Simulation summary

According to BEEF-vdW, TiLiB (Cmcm) (remark: doubtful: it relaxed to a cell whose proportions differ from the given one's by over 8%) has a theoretical bandgap of 0.00 eV.